First-principles data

We ran r²SCAN+rVV10 on triclinic Np2NaKBr8 [P-1, #2] and found that its absolute value of the spin moment μ_S at the Np site (SOC included) is 3.61 Bohr magnetons and its spin contribution to the total magnetic moment with SOC is 7.76 μB per formula unit.
When monoclinic IrNiTl2O6 [C2/m, #12] is calculated with r²SCAN+U, the absolute value of the spin moment μ_S at the Ni site (SOC included) is 1.69 Bohr magnetons and the absolute value of the spin moment μ_S at the Ir site (SOC included) is 0.36 Bohr magnetons.
When monoclinic CmPO4 [P2_1/c, #14] is calculated with r2SCAN meta-GGA, the size of the spin moment μ_S per curium atom with spin-orbit interaction included is 6.34 Bohr magnetons.
When Hf2Co21B6 [Fm-3m] is calculated with r2SCAN meta-GGA, the absolute value of the spin moment μ_S at the Hf site (SOC included) is 0.20 Bohr magnetons and the spin contribution to the total magnetic moment with SOC is 26.71 μB per formula unit.
When trigonal Pu2MnBa3O9 [P-3m1, #164] is calculated with r²SCAN+U, the absolute value of the spin moment μ_S at the Mn site (SOC included) is 4.00 Bohr magnetons and the absolute value of the spin moment μ_S at the Pu site (SOC included) is 2.77 Bohr magnetons.
We ran r2SCAN meta-GGA on tetragonal Ir6CrW [P4/mmm, #123] and found that its absolute value of the spin moment μ_S at the W site (SOC included) is 0.18 Bohr magnetons, its absolute value of the spin moment μ_S at the Cr site (SOC included) is 2.64 Bohr magnetons and its spin contribution to the total magnetic moment with SOC is 2.20 μB per formula unit.
When triclinic FeHg2KCl8 [P-1, #2] is calculated with r²SCAN+U+rVV10, the absolute value of the spin moment μ_S at the Fe site (SOC included) is 4.04 Bohr magnetons.
When PuAu2Si2 [I4/mmm] is calculated with r2SCAN meta-GGA, the absolute value of the spin moment μ_S at the Pu site (SOC included) is 4.90 Bohr magnetons.
When monoclinic PuNaRbO3 [P2_1/m, #11] is calculated with r2SCAN meta-GGA, the absolute value of the spin moment μ_S at the Pu site (SOC included) is 3.21 Bohr magnetons.
When MnTa2O6 [P2/c] is calculated with r²SCAN+U, the absolute value of the spin moment μ_S at the Mn site (SOC included) is 4.18 Bohr magnetons.
When trigonal Mn2AgTl3Cl9 [P-3m1, #164] is calculated with r²SCAN+U+rVV10, the absolute value of the spin moment μ_S at the Ag site (SOC included) is 0.19 Bohr magnetons, the absolute value of the spin moment μ_S at the Mn site (SOC included) is 4.27 Bohr magnetons and the spin contribution to the total magnetic moment with SOC is 9.00 μB per formula unit.
When FeCuSb6 [C2/m] is calculated with r2SCAN meta-GGA, the absolute value of the spin moment μ_S at the Fe site (SOC included) is 0.63 Bohr magnetons and the spin contribution to the total magnetic moment with SOC is 0.49 μB per formula unit.
We ran r2SCAN meta-GGA on Hf2FeRh [Fm-3m] and found that its absolute value of the spin moment μ_S at the Fe site (SOC included) is 1.68 Bohr magnetons.
When monoclinic Au6Cu5Mn [P2/m, #10] is calculated with r2SCAN meta-GGA, the absolute value of the spin moment μ_S at the Mn site (SOC included) is 4.18 Bohr magnetons.
We ran r2SCAN meta-GGA on Hf2ZrFeIr2Al3 [Cm] and found that its absolute value of the spin moment μ_S at the Fe site (SOC included) is 1.89 Bohr magnetons.
When tetragonal Pt4Rh [I4/m, #87] is calculated with r2SCAN meta-GGA, the absolute value of the spin moment μ_S at the Rh site (SOC included) is 0.84 Bohr magnetons, the absolute value of the spin moment μ_S at the Pt site (SOC included) is 0.27 Bohr magnetons and the spin contribution to the total magnetic moment with SOC is 1.85 μB per formula unit.
We ran r²SCAN+rVV10 on rhombohedral PuSrBr6 [R-3, #148] and found that its absolute value of the spin moment μ_S at the Pu site (SOC included) is 3.82 Bohr magnetons and its spin contribution to the total magnetic moment with SOC is 3.86 μB per formula unit.
We ran r2SCAN meta-GGA on tetragonal Ir2VNb [P4/mmm, #123] and found that its absolute value of the spin moment μ_S at the V site (SOC included) is 0.83 Bohr magnetons.
When monoclinic PuTl2Li2S4 [C2/m, #12] is calculated with r2SCAN meta-GGA, the absolute value of the spin moment μ_S at the Pu site (SOC included) is 3.85 Bohr magnetons and the spin contribution to the total magnetic moment with SOC is 3.86 μB per formula unit.
When monoclinic U2Li3KSe6 [C2/m, #12] is calculated with r²SCAN+rVV10, the absolute value of the spin moment μ_S at the U site (SOC included) is 1.82 Bohr magnetons and the spin contribution to the total magnetic moment with SOC is 3.76 μB per formula unit.
We ran r2SCAN meta-GGA on orthorhombic Al2MnU [Cmcm, #63] and found that its absolute value of the spin moment μ_S at the U site (SOC included) is 0.98 Bohr magnetons, its absolute value of the spin moment μ_S at the Mn site (SOC included) is 0.68 Bohr magnetons and its spin contribution to the total magnetic moment with SOC is 1.01 μB per formula unit.
When tetragonal Pt5Fe4 [I4/mmm, #139] is calculated with r2SCAN meta-GGA, the absolute value of the spin moment μ_S at the Fe site (SOC included) is 3.32 Bohr magnetons, the absolute value of the spin moment μ_S at the Pt site (SOC included) is 0.41 Bohr magnetons and the spin contribution to the total magnetic moment with SOC is 14.85 μB per formula unit.
When trigonal MnHg3S2F6 [P-3m1, #164] is calculated with r²SCAN+U+rVV10, the absolute value of the spin moment μ_S at the Mn site (SOC included) is 2.51 Bohr magnetons and the spin contribution to the total magnetic moment with SOC is 3.00 μB per formula unit.
We ran r²SCAN+rVV10 on monoclinic GdIBr [Pm, #6] and found that its absolute value of the spin moment μ_S at the Gd site (SOC included) is 7.36 Bohr magnetons.
When monoclinic IrNa2Rb2O4 [P2_1/c, #14] is calculated with r2SCAN meta-GGA, the absolute value of the spin moment μ_S at the Ir site (SOC included) is 1.13 Bohr magnetons and the absolute value of the spin moment μ_S at the O site (SOC included) is 0.26 Bohr magnetons.
We ran r²SCAN+U on rhombohedral U3MnRb2O12 [R-3m, #166] and found that its absolute value of the spin moment μ_S at the Mn site (SOC included) is 2.59 Bohr magnetons.
We ran r²SCAN+U on orthorhombic NiSbO9P2 [Pnma, #62] and found that its absolute value of the spin moment μ_S at the Ni site (SOC included) is 1.11 Bohr magnetons.
When monoclinic PtMn2Se6 [C2/m, #12] is calculated with r²SCAN+rVV10, the absolute value of the spin moment μ_S at the Mn site (SOC included) is 3.24 Bohr magnetons.
When orthorhombic Pt5Co3 [Cmmm, #65] is calculated with r2SCAN meta-GGA, the absolute value of the spin moment μ_S at the Co site (SOC included) is 2.25 Bohr magnetons, the absolute value of the spin moment μ_S at the Pt site (SOC included) is 0.40 Bohr magnetons and the spin contribution to the total magnetic moment with SOC is 8.34 μB per formula unit.
When orthorhombic NaUO5C [Pmn2_1, #31] is calculated with r²SCAN+U, the absolute value of the spin moment μ_S at the U site (SOC included) is 0.69 Bohr magnetons.
We ran r2SCAN meta-GGA on tetragonal Pd6CrTe [P4/mmm, #123] and found that its absolute value of the spin moment μ_S at the Cr site (SOC included) is 3.40 Bohr magnetons.
We ran r2SCAN meta-GGA on hexagonal Co6WV [P-6m2, #187] and found that its absolute value of the spin moment μ_S at the V site (SOC included) is 0.99 Bohr magnetons, its absolute value of the spin moment μ_S at the W site (SOC included) is 0.30 Bohr magnetons, its absolute value of the spin moment μ_S at the Co site (SOC included) is 0.82 Bohr magnetons and its spin contribution to the total magnetic moment with SOC is 2.90 μB per formula unit.